DFT results

Task: estimate the PBEsol on r2SCAN+rVV10 geometries result for a polar o-phase (Pca21) Hf0.5Zr0.5O2 (111) layer between two grounded Rh (111) contacts (6 cation planes thick, ordered alloy, fcc Rh strained to fit the film, abrupt single-domain model, polarization counted from cubic fluorite, with 1 O added for each outermost cation at its top interface, polarized toward the top interface) (remark: not checked against measurements; includes any change in the interface's reconstruction).
Answer: energy change from the stoichiometric interface (relative to O2 at 0 K, uncorrected) -1.80 eV per O added

Task: estimate the LDA on r2SCAN+rVV10 geometries result for a zero-bias MIM junction of FE ZrO2(111) (Pca2_1) with Ru(0001) on both sides (6 cation planes thick, hcp Ru strained to fit the film, abrupt single-domain model, polarization counted from cubic fluorite, with 1 O added for each outermost cation at its top interface, polarized toward the top interface) (remark: not checked against measurements; includes any change in the interface's reconstruction).
Answer: energy change from the stoichiometric interface (relative to O2 at 0 K, uncorrected) -2.93 eV per O added